Simulation summary

DFT-PBEsol run on ordered Zr0.5Ti0.5Si2(110) (space group F222, No. 22), thickness t = 6.4 Å (remark: doubtful: it includes the strain energy of another functional's geometry) finished: surface energy = 2.2 J/m2
DFT-PBEsol run on AlAsGa2InPSb2 (space group Cm, No. 8) finished: energy of formation = -0.2 eV/atom